First-principles data

PBEsol on rescaled r²SCAN geometries run on Ti2AlC (P63/mmc), O trapped at a vacancy of C, O next to 6 Ti, including the vacancy's formation, O taken from O2 gas, removed C referred to the pure element (remark: not checked against measurements) finished: solution energy (without zero-point energy) = -3.77 eV, solution energy (with zero-point energy from r2SCAN) = -3.73 eV
DD-PBE0 on r²SCAN geometries run on an extra Cu atom in amorphous CaMgSi2O6, charge +1, Fermi level at mid-gap, mean over cells' lowest sites (remark: not checked against measurements; a learned potential made the glass) finished: solution energy (against a free Cu atom) = -2.67 eV
r²SCAN+rVV10 on r²SCAN geometries run on Zn_i in amorphous AlN, +1 charge state, Fermi level at the middle of the gap, averaged over supercells using the most stable site in each (remark: not checked against measurements; a learned potential made the glass) finished: solution energy (against bulk Zn) = 1.57 eV, solution energy (against a free Zn atom) = -0.11 eV
r²SCAN+rVV10 on rescaled r²SCAN geometries run on Au (Fm-3m), O trapped at a vacancy, O next to 3 Au, including the vacancy's formation, O taken from O2 gas (remark: not checked against measurements) finished: solution energy (without zero-point energy) = 1.26 eV, solution energy (with zero-point energy from r2SCAN) = 1.26 eV
rev-vdW-DF2 on r²SCAN+rVV10 geometries run on normal-density amorphous SiO2 generated by bond switching, one He atom, lowest-energy solute site in one amorphous cell, centred 3.21 Å from the nearest atom of the solute-free host, minimum solute–host separation r(He–O) = 3.21 Å (remark: not checked against measurements; the glass is a bond-switching model) finished: solution energy (from the free gas, negative if bound) = -0.05 eV
r²SCAN on r²SCAN+rVV10 geometries run on amorphous sp²-bonded BN, one Ne atom, at one cell's lowest site, centred 2.9 Å from the nearest atom of the undisturbed glass, closest contact Ne to B 2.93 Å (remark: not checked against measurements; the glass is a bond-switching model; bonds of the glass change; counted from a lower form of the glass) finished: solution energy (from the free gas, negative if bound) = -0.05 eV
DD-PBE0 on r²SCAN geometries run on Ag_i in amorphous Na2Si2O5, +1 charge state, Fermi level at the middle of the gap, averaged over supercells using the most stable site in each (remark: not checked against measurements; a learned potential made the glass) finished: solution energy (against a free Ag atom) = -1.62 eV
RPBE on r²SCAN geometries run on Ta2C (P-3m1), Co on C's site (remark: not checked against measurements) finished: solution energy (against bulk Co and diamond) = 5.67 eV